DFT results

Compound; Space group; Method; Calculated band-gap energy [eV]
TaMnCa₂O₆; P2₁/m, #11; HSE06; 1.70